Task: estimate the DFT-r2SCAN result for Al3 N3 Nb4 Y2 (C2/c, no. 15).
Answer: mean atoms-in-molecules (AIM) charge on Y 1.64 e, mean atoms-in-molecules (AIM) charge on Nb 0.95 e, mean atoms-in-molecules (AIM) charge on Al -0.59 e and mean atoms-in-molecules (AIM) charge on N -1.77 e

Q: What does DFT-r2SCAN give for Ni3 P4 Pd1 Y2 (P-4m2, no. 115)?
A: The dNN(Ni–P) is 2.25 Å, the dNN(Pd–P) is 2.40 Å and the dNN(Y–P) is 2.98 Å.

Q: What does DFT-r2SCAN give for Hf2IrAu3 (P4mm)?
A: The V/N is 17.9 Å³ per atom.

Q: What does r2SCAN + SOC give for C20H20F4N8O10 (P-1)?
A: The spin splitting of the valence band is 0.00 meV, the spin-splitting coefficient αVB is 0.00 eV Å, the SOC-induced conduction-band spin splitting is 0.00 meV and the conduction-band spin-splitting coefficient α is 0.00 eV Å.

Q: What does DFT-r2SCAN give for Sc7Au2Se2 (Imm2)?
A: The resistivity × MFP, worst axis is 98.4 ×10⁻¹⁶ Ω m² and the spin polarisation of the current is 16 %.

Task: estimate the r2SCAN+U+rVV10 result for MnH2Cl6 (C2/c).
Answer: number of electrons in occupied 3d states per Mn atom 5.1, occupied Mn 3d band centre relative to the VBM -4.08 eV, number of electrons in occupied 1s states per H atom 0.4, occupied H 1s band centre relative to the VBM -4.91 eV, number of electrons in occupied 3p states per Cl atom 5.3 and occupied Cl 3p band centre relative to the VBM -1.97 eV

Task: estimate the r2SCAN+U result for TiVF6 (Fm-3m).
Answer: mean atoms-in-molecules (AIM) charge on Ti 2.53 e, mean atoms-in-molecules (AIM) charge on V 1.82 e and mean atoms-in-molecules (AIM) charge on F -0.73 e

Task: estimate the DFT-r2SCAN result for BaAg2AlS4 (I222).
Answer: resistivity × MFP, worst axis 45.9 ×10⁻¹⁶ Ω m²

Q: What does r2SCAN+U give for F8 Ni2 Sr1 (C2, no. 5)?
A: The average spin moment ms per Ni site including the moments it induces is 1 μ_B.

Q: What does r2SCAN+U give for Mn1 O4 Ti2 (I41/a, no. 88)?
A: The average spin moment ms per Mn site including the moments it induces is 5 μ_B and the average spin moment ms per Ti site including the moments it induces is 1 μ_B.

Q: What does DFT-r2SCAN give for Ge4 U5 (P63/mcm, no. 193)?
A: The mean atoms-in-molecules (AIM) charge on U is 1.06 e and the mean atoms-in-molecules (AIM) charge on Ge is -1.32 e.

Q: What does r2SCAN+rVV10 give for Cs1 Lu1 S5 U1 (Cmcm, no. 63)?
A: The CBM effective mass is 19.00 m_0.

Task: estimate the r2SCAN+U+rVV10 result for Cr1 F3 (R-3, no. 148).
Answer: electron DOS effective mass 11 m_0, NC (300 K) 9.2e+20 per cm³, gap to the next-higher conduction band in the same spin channel 0.07 eV, energy separation to the opposite-spin conduction band minimum 0.85 eV, valence-band hole effective mass 22 m_0 and m*_DOS,h 25 m_0

Q: What does DFT-r2SCAN give for O17 Si5 Sr1 Yb4 (P21/m, no. 11)?
A: The hole mass parallel to the c-axis is 6.9 m_0.

Task: estimate the DFT-r2SCAN result for RhCu5Al6 (Cmmm).
Answer: ωp 5.07 eV, root-mean-square Fermi velocity 8.28 ×10⁵ m/s, ρ0λ product 17.1 ×10⁻¹⁶ Ω m², minimum unscreened plasma frequency 4.64 eV, plasma frequency along the direction where it is highest 5.71 eV and resistivity × MFP along the best axis 13.7 ×10⁻¹⁶ Ω m²

Q: What does r2SCAN + SOC give for C8H14CdCl2N6O2 (P-1, no. 2)?
A: The spin splitting of the valence band is 0.00 meV, the spin-splitting coefficient αVB is 0.00 eV Å, the SOC-induced conduction-band spin splitting is 0.00 meV and the conduction-band spin-splitting coefficient α is 0.00 eV Å.

Q: What does r2SCAN+U shifted to the HSE06 gap give for B1 Cr1 O4 Sn1 (Pnma, no. 62)?
A: The refractive index in the long-wavelength limit is 2.12, the ε∞ is 4.47, the index of refraction at 589 nm is 2.19, the long-wavelength refractive-index anisotropy is 0.168, the birefringence Δn at 589 nm is 0.207 and the Abbe no. is 19.

Task: estimate the DFT-r2SCAN result for B1 Eu1 Pt4 (P6/mmm, no. 191).
Answer: ωp 3.51 eV, root-mean-square Fermi velocity 2.65 ×10⁵ m/s, ρ0λ product 15.1 ×10⁻¹⁶ Ω m², minimum unscreened plasma frequency 3.00 eV, plasma frequency along the direction where it is highest 4.37 eV and resistivity × MFP along the best axis 11.4 ×10⁻¹⁶ Ω m²

Task: estimate the DFT-r2SCAN result for Sc2RhAl (Fm-3m).
Answer: ωp 4.30 eV, root-mean-square Fermi velocity 5.07 ×10⁵ m/s and ρ0λ product 14.1 ×10⁻¹⁶ Ω m²

Task: estimate the r2SCAN+rVV10 result for Cl6 Cs1 Pb1 Rh1 (P312, no. 149).
Answer: calculated direct band gap with SOC 1.82 eV

Q: What does r2SCAN shifted to the HSE06 gap give for Bi1 Ga1 O6 Sr3 (P21/c, no. 14)?
A: The direct optical absorption onset E_onset at 1 μm⁻¹ is 3.99 eV, the calculated offset of the absorption onset above the band gap is 0.52 eV, the direct optical absorption onset E_onset at 10 μm⁻¹ is 4.15 eV, the α_dir(589 nm) is 0.00 per μm and the ideal solar conversion efficiency of a 0.5 micron thick PV cell without phonon-assisted absorption is 0.0 %.

Task: estimate the DFT-r2SCAN result for Ca2 Cu2 Mg1 (C2/c, no. 15).
Answer: spectral width of the hyperbolic regime 0.00 eV and mean imaginary dielectric constant ε₂ due to interband transitions at wavelengths of 800 to 2500 nm 41

Q: What does DFT-r2SCAN give for Cr1 O6 Ra1 Te1 (C2, no. 5)?
A: The EFG Vzz (Te) is 9.89 ×10²¹ V/m² and the η of the EFG at Te is 0.07.

Q: What does DFT-r2SCAN give for Ga8 In3 Sr3 (Immm, no. 71)?
A: The L* value is 83, the a* coordinate in CIELAB color space is 1, the b* (CIELAB color) is -1 and the chroma (C*ab) is 1.